A 2D sheet of NiPtSe2 (two layers, parallel, Se over Ni) was studied in optB88-vdW (remark: doubtful), where its work function equals 5.13 eV.

Within r2SCAN+D3(BJ), a 2D sheet of GaSb (two layers, parallel, Sb over Ga) is found to have a work function of 4.44 eV.

A 2D sheet of SSeTi was studied in PBE+D3(BJ) (remark: doubtful), where its work function equals 5.39 eV.

Within DFT-PBEsol, a 2D sheet of SiTe2 (two layers, turned 180°, Te over Te) is found to have a work function of 4.83 eV.

Within rev-vdW-DF2, a sheet of TaS2 (two layers, turned 180°, S over S) is found to have a work function of 5.30 eV.

A 2D sheet of Bi2GeTe4 (two layers, parallel, Te over a deeper Te) was studied in DFT (LDA) (remark: doubtful), where its work function equals 4.42 eV.

Within DFT (LDA), a 2D sheet of C (two layers, parallel, C over a hollow) (remark: doubtful) is found to have a work function of 4.58 eV.

A 2D sheet of GaIn2Se4 (two layers, parallel, Se over In) was studied in DFT (LDA) (remark: doubtful), where its work function equals 4.49 eV.

A 2D sheet of SeSnTe (two layers, parallel, Te over Se) was studied in DFT (LDA) (remark: doubtful), where its work function equals 5.57 eV.

Within DFT-r2SCAN, a 2D sheet of S2SiTa2 (two layers, turned 180°, S over S) is found to have a work function of 5.23 eV.

A 2D sheet of NbOS (two layers, turned 180°, O over a hollow) was studied in DFT-r2SCAN (remark: doubtful), where its work function equals 6.11 eV.

A 2D sheet of NbSSe was studied in PBE+D3(BJ) (remark: doubtful), where its work function equals 5.84 eV.